Simulation summary

Crystal, Space group, Case, Method, Result, measured
Ga3InZn, Cm, -, PBEsol, atomic volume 19.1 Å³/atom, -
CuCa2O2F2, I4/mmm, -, r²SCAN, ΔE_f -2.84 eV per atom, -
2H-tungsten diselenide, -, applied [11-20]–[0001] shear of +3.6%, rev-vdW-DF2, elastic strain energy 1.344 meV/atom; shear stress 0.551 GPa, -
cadmium diarsenide, I4_122, pressure: 3 GPa, PBEsol, a 7.751 angstrom; c lattice constant 4.644 angstrom; mass per unit volume 6.244 g/cc; mean nearest-neighbour (NN) spacing 2.510 angstrom; minimum distance from As to its nearest neighbors 2.445 angstrom; first-shell As bond distance (max.) 2.638 angstrom, "CdAs2 (I4122) at ambient pressure: density 5.8 g/cm³ (directly measured); CdAs2 (tetragonal, I4122) at ambient pressure: a = 7.954, c = 4.678 Å (300 K)"